Computed values

* tungsten dinitride (#181): G0W0 from r²SCAN (with r²SCAN's spin-orbit coupling added) theoretical direct QP gap (G₀W₀+SOC) 1.69 eV, theoretical offset of the smallest direct gap above the band gap in G0W0 with SOC 0.10 eV
* Cd2GaPN4 (#82): HSE06 with spin-orbit coupling where it matters, at 300 K n-type DOS effective mass m_d* at the HSE06 level 0.28 m_0
* AgMg2InS4 (#65): HSE06 theoretical minimum direct band gap 0.73 eV, theoretical E_gap with SO coupling 0.73 eV
* ScRh2F9 (#150): r²SCAN E_f -2.6 eV/atom
* MnMo7S16 (#38): r²SCAN+rVV10 average volume per atom 18 Å3/atom
* Cd(SH)Br (P63mc): r²SCAN+rVV10 K_0 26 GPa
* HfMnSi2 (#55), no spin: r²SCAN E_f -0.5 eV/atom
* Pd2Cu5Al (P4/mmm): r²SCAN net spin moment 0.0 μB per atom
* Hf3Ni4Ge4 (#71), (1 2 1) face, no spin: r²SCAN work function 4.4 eV
* Bi7ScV24O72 (#5): r²SCAN average volume per atom 15 Å3/atom
* Mg15SnB144N16 (#160): r²SCAN net spin moment 0.0 μB per atom
* SrFe2O6 (#162): HSE06 theoretical minimum direct band gap 2.84 eV
* Sc7Ge2Te2 (Imm2): r²SCAN+rVV10 volumetric mass density 4.86 g cm⁻³, energy relative to competing phases 41 meV atom⁻¹, cohesive energy (E_coh) 4.81 eV/atom, N(E_F) 0.57 per eV per atom
* CuMg2InSe4 (#8), (0 1 0) face: r²SCAN molecular H2 adsorption energy (DFT, r2SCAN) -0.15 eV
* alpha-cesium fluorosulfite (#62): G0W0 from r²SCAN theoretical G0W0 band gap 8.49 eV
* PrCo2Ge2 (#139): r²SCAN average volume per atom 17 Å3/atom
* NaSr9Fe5Mo5O30 (#82): r²SCAN+U average volume per atom 12 Å3/atom
* cesium tetratellurite (#122): LAK E_f -1.4 eV/atom
* BaTaO3 (#221), (2 1 1) face: r²SCAN+rVV10 surface energy γ 1.6 J m⁻²
* Ti6N5 (#12): HSE06 theoretical energy band gap 0.0 eV
* Ba4Nb25O40 (#10): r²SCAN average volume per atom 13 Å3/atom
* lithium scandate (#166): r²SCAN modulus of rigidity (G) 71 GPa, tensile modulus 177 GPa
* Cu2HfIn (#194): r²SCAN root mean square Fermi velocity 5.41 10⁵ m/s, a-axis plasma frequency 3.59 eV, plasma frequency ω_p along b 3.59 eV, c-axis plasma energy ħω_p 4.19 eV
* MgAs2O4 (P42/mbc), (110) surface: r²SCAN surface energy γ 0.4 J m⁻²